DFT results

formula; space group; functional; remark; enthalpy of formation [eV per atom]
Ga8P5As2Sb; R3m; vdW-DF-C09; -; -0.30
TaOTe; Pmn2_1, no. 31; DFT-PBE; -; -1.23
Al2PAs; R3m, no. 160; DFT-PBEsol; -; -0.50
LuTaO4; Pmn2_1, no. 31; DFT-PBE; doubtful: it includes the strain energy of another functional's geometry; -3.20